DFT results

reaction TiI4* + SiI3* → TiI3* + SiI4* on the Si/Ti-terminated Ti5Si3(0001) surface | rev-vdW-DF2 (remark: the program warned about an electronic state; the barrier may be far too high, as the path may not begin at the reactant's lowest pose) | d(Ti–I) at the transition state for the bond being cleaved: 4.35 angstrom | transition-state I–Si distance for the bond being formed: 5.32 angstrom | abs(ν_imag) at the TS, rigid slab: 23 cm^-1 | ΔE_ZPE‡ for the forward reaction: -0.02 eV